When CsEuCr$_2$O$_8$ (space group P$\bar{3}$m1, no. 164) is calculated with HSE, the computed bandgap energy is 3.35 eV. We ran HSE on CaCo2F6 (space group P-31m) and found that its computed bandgap energy is 5.07 eV. When RbTlSb (space group C2/m, no. 12) is calculated with r2SCAN+rVV10, the imaginary dielectric function ε$_2$ (interband only) at 0.5 eV is 8.8, the imaginary dielectric function ε$_2$ (interband only) at 0.75 eV is 6.4, the imaginary dielectric function ε$_2$ (interband only) at 1 eV is 6.3, the imaginary dielectric function ε$_2$ (interband only) at 1.25 eV is 6.7, the imaginary dielectric function ε$_2$ (interband only) at 1.5 eV is 6.9 and the imaginary dielectric function ε$_2$ (interband only) at 2 eV is 12. We ran r2SCAN+rVV10 on C$_6$H$_6$N$_4$O$_8$ (space group P$\bar{1}$, no. 2) and found that its N 2p electron count per atom (filled states) is 2.4 and its centroid of the occupied N 2p PDOS (E$_{VBM}$ = 0) is -5.86 eV. When BaBiAuSe$_3$ (space group P2$_1$/m, no. 11) is calculated with r2SCAN shifted to the HSE06 gap with spin–orbit coupling, the long-wavelength limit of the optical refractive index n$_∞$ is 3.19, the electronic dielectric constant is 10.2, the 589 nm refractive index is 3.78, the optical anisotropy Δn in the long-wavelength limit is 0.189, the optical anisotropy Δn (589 nm) is 0.108 and the lowest photon energy with direct absorption coefficient α$_{dir}$ ≥ 1 μm⁻¹ is 1.33 eV. We ran r²SCAN on Nb$_2$MoCr (space group P4/mmm, no. 123) and found that its (ρλ)_max (worst transport axis) is 14.6 ×10⁻¹⁶ Ω m². We ran r²SCAN on Pt$_6$AuIn (space group P4/mmm, no. 123) and found that its bulk modulus B is 229 GPa. We ran r²SCAN on HfMn2Si2 (space group I4/mmm) and found that its magnitude of e²qQ/h at the Mn site is 25.9 MHz, its highest NQR transition frequency for Mn is 7.76 MHz, its electric field gradient V$_{zz}$ at Si is 0.39 ×10²¹ V/m² and its Si quadrupolar asymmetry parameter η$_Q$ is 0.00. When Mg$_2$CrWO$_6$ (space group P1, no. 1) is calculated with r2SCAN+U, the shortest W–O distance is 1.89 Å, the shortest Cr–O distance is 1.97 Å and the shortest Mg–O distance is 2.00 Å. When CuMg$_2$WO$_6$ (space group P2$_1$/c, no. 14) is calculated with r2SCAN shifted to the HSE06 gap, the RI at 589 nm (47° from the c axis) is 2.10, the refractive index n along [010] at λ = 589 nm is 2.26 and the n (λ = 589 nm, E at 17° to a) is 2.32. We ran r²SCAN on BaPtGaAl$_2$ (space group I4mm, no. 107) and found that its electric field gradient V$_{zz}$ at Ba is 6.76 ×10²¹ V/m², its Ba quadrupolar asymmetry parameter η$_Q$ is 0.00, its magnitude of e²qQ/h at the Ba site is 38.6 MHz, its highest NQR transition frequency for Ba is 19.3 MHz, its electric field gradient V$_{zz}$ at Ga is 1.31 ×10²¹ V/m² and its Ga quadrupolar asymmetry parameter η$_Q$ is 0.00. When Ba$_2$Pd$_5$Sb (space group I4mm, no. 107) is calculated with r²SCAN, the V/N is 24.9 Å³ per atom. When MnVF$_6$ (space group P$\bar{1}$, no. 2) is calculated with r2SCAN+U, the VBM offset between the two spin channels is 2.98 eV and the CBM offset between the two spin channels is 0.95 eV. We ran r²SCAN on YNi$_4$Al (space group Cmmm, no. 65) and found that its bandwidth of hyperbolic dispersion is 0.00 eV and its average interband ε₂ between 800 and 2500 nm is 45. We ran r²SCAN on Zr2Fe5SiB2 (space group Pm) and found that its V/N is 11.5 Å³ per atom. We ran r²SCAN on Ba3Ni(CN)3 (space group P63/m) and found that its electric field gradient V$_{zz}$ at Ba is 11.5 ×10²¹ V/m², its Ba quadrupolar asymmetry parameter η$_Q$ is 0.63, its magnitude of e²qQ/h at the Ba site is 65.8 MHz, its highest NQR transition frequency for Ba is 35.0 MHz, its electric field gradient V$_{zz}$ at Ni is 2.33 ×10²¹ V/m² and its Ni quadrupolar asymmetry parameter η$_Q$ is 0.00. When C$_{12}$H$_9$ClN$_2$S (space group P$\bar{1}$, no. 2) is calculated with r2SCAN+rVV10, the V/N is 10.7 Å³ per atom. When Co$_3$O$_3$(PO$_4$) (space group R3m, no. 160) is calculated with HSE, the largest unsigned sphere-projected magnetic moment among cobalt sites is 2.94 Bohr magnetons and the largest unsigned sphere-projected magnetic moment among oxygen sites is 0.15 Bohr magnetons. We ran r²SCAN on Zr$_3$NiIr$_2$ZnIn$_2$ (space group Amm2, no. 38) and found that its lightness (L*) is 79, its CIELAB a* (+ red, − green) is -2, its yellowness (b*) is 2 and its chroma in the CIE L*a*b* colour space is 3. We ran HSE on AgSnSb (space group F$\bar{4}$3m, no. 216) and found that its computed electronic band gap E$_g$ with SOC included is 0.00 eV. When BiZrTaO$_6$ (space group P$\bar{3}$1c, no. 163) is calculated with r²SCAN, the Pugh's ratio B/G is 2.16, the v$_l$ is 5.56 km s⁻¹, the transverse wave speed c$_T$ is 2.98 km s⁻¹, the average acoustic velocity is 3.32 km s⁻¹, the Debye temperature θ$_D$ is 412 K and the minimum phonon thermal conductivity is 1.1 W m-1 K-1. When CaScAg$_4$ (space group Cmmm, no. 65) is calculated with r²SCAN, the Re ε$_r$ at 633 nm wavelength is -2.2 and the Im(ε) at 633 nm is 16. We ran r²SCAN on NaMg2InF8 (space group Cmmm) and found that its magnitude of e²qQ/h at the Mg site is 4.83 MHz, its highest NQR transition frequency for Mg is 1.44 MHz, its electric field gradient V$_{zz}$ at In is 5.79 ×10²¹ V/m², its In quadrupolar asymmetry parameter η$_Q$ is 0.12, its magnitude of e²qQ/h at the In site is 108 MHz and its highest NQR transition frequency for In is 18.0 MHz. We ran r2SCAN+rVV10 on C$_9$H$_{16}$N$_2$O$_4$S (space group P2$_1$, no. 4) and found that its V/N is 8.3 Å³ per atom. We ran r²SCAN on CaPd2 (space group P63/mmc) and found that its Re ε$_r$ at 633 nm wavelength is -0.52 and its Im(ε) at 633 nm is 15. When Mn2NiRh5B2 (space group P4/mbm) is calculated with r²SCAN, the Mn 3d electron count per atom (filled states) is 5.4, the occupied Mn 3d band centre relative to E$_F$ is -3.02 eV, the Ni 3d electron count per atom (filled states) is 8.6, the occupied Ni 3d band centre relative to E$_F$ is -2.11 eV, the Rh 4d electron count per atom (filled states) is 8.3 and the occupied Rh 4d band centre relative to E$_F$ is -2.98 eV. We ran r2SCAN+rVV10 shifted to the HSE06 gap on TlOsH2Br8 (space group C2/m) and found that its computed offset of the absorption onset above the band gap is 0.20 eV, its lowest photon energy with direct absorption coefficient α$_{dir}$ ≥ 10 μm⁻¹ is 1.41 eV, its coefficient of direct absorption for 589 nm light is 21 per μm and its limiting efficiency of a 0.5-micrometre-thick solar cell based on the direct absorption spectrum is 27.4 %. We ran r²SCAN on BiNbSe$_2$ (space group R$\bar{3}$m, no. 166) and found that its plasma frequency is 4.81 eV, its Fermi velocity v$_F$ (rms) is 6.26 ×10⁵ m/s, its ρλ is 15.6 ×10⁻¹⁶ Ω m², its plasma frequency along the direction where it is lowest is 2.61 eV, its ħω_p (max) is 5.59 eV and its resistivity–mean free path product along the best axis is 12.2 ×10⁻¹⁶ Ω m². When Y$_3$Cu$_4$Al$_2$ (space group C2/m, no. 12) is calculated with r²SCAN, the (ρλ)_max (worst transport axis) is 23.9 ×10⁻¹⁶ Ω m². When SrFe$_2$PN (space group Cmcm, no. 63) is calculated with r²SCAN, the magnetic moment per atom is 0.00 μB/atom. We ran r2SCAN+rVV10 on C$_{15}$H$_{16}$N$_4$O$_2$ (space group Cc, no. 9) and found that its enthalpy of formation is -0.16 eV per atom. We ran r²SCAN on MgFeRh$_2$C (space group P4/mmm, no. 123) and found that its λ$_{dip}$ (reflectance) is 570 nm and its R$_{min}$ at the reflectivity dip is 48 %.